DFT results

rhombohedral Be1 Te2 Zn1 in R3m, +4.5% (0001) biaxial strain by DFT-r2SCAN -> energy relative to the unstrained cell 34.65 meV/atom, mean in-plane stress, positive in tension 4.499 GPa
hexagonal zirconium dialuminide in P6/mmm, uniaxial strain ∥ [1-100]: -3% by SCAN (remark: doubtful) -> energy relative to the unstrained cell 10.22 meV/atom
rock-salt ZnO in Fm-3m, +1.5% biaxial strain in the (110) plane by DFT-r2SCAN -> energy relative to the unstrained cell 4.255 meV/atom, mean in-plane stress, positive in tension 4.613 GPa
orthorhombic Cd1 S2 Se1 Zn2 in C222, +1.5% (001) biaxial strain by DFT-r2SCAN -> energy relative to the unstrained cell 3.176 meV/atom, mean in-plane stress, positive in tension 1.650 GPa
rhombohedral Hg5 Se2 Te3 in R3m, under uniaxial strain of +1.5% in the [1-100] direction, other dimensions fixed by SevenNet-l3i5 (machine-learned potential) -> energy relative to the unstrained cell 1.399 meV/atom, uniaxial stress, positive in tension 0.862 GPa
LiZrRhSn in F-43m, -2.25% biaxial strain in the (001) plane by DFT-r2SCAN -> energy relative to the unstrained cell 11.43 meV/atom, mean in-plane stress, positive in tension -4.693 GPa
marcasite-type ruthenium dinitride, uniaxial strain ∥ [001]: +1.5% by PET-OMAD-S (machine-learned potential) -> energy relative to the unstrained cell 1.783 meV/atom, uniaxial stress, positive in tension 4.445 GPa
chalcopyrite BeSiN2 in I-42d, +1.5% biaxial strain in the (100) plane by DFT-r2SCAN -> energy relative to the unstrained cell 4.796 meV/atom, mean in-plane stress, positive in tension 6.298 GPa